Calculated properties

1. TiO2 [C2/m]: r2SCAN formation energy -3.30 eV/atom; vs measured: TiO2 (phase not stated): formation enthalpy = -224.6 kcal/mol
2. K4V2O7 [P212121]: HSE06 calculated least direct gap 5.42 eV
3. MgF2 [P-31m]: EOM-CCSD mean energy of the F centre's absorption band by EOM-CCSD 5.81 eV, photon energy of the lowest part of the F centre's band by EOM-CCSD 5.55 eV, splitting of the F centre's band by EOM-CCSD 0.59 eV
4. Cs3Hf6Zr4C5O10 [Cmcm]: r2SCAN volume 16.1 Å³/atom
5. Tl2WO4 [P-1]: HSE06 calculated band gap 3.88 eV
6. Ag2BiBr2F3 [C2/m]: HSE06 volume 25.4 Å³/atom
7. NaTiW5Si12N24 [Pm]: r2SCAN+rVV10 shear modulus 54 GPa, Young's modulus 138 GPa
8. YGe3(111) slab [Cmcm]: LDA work function 3.91 eV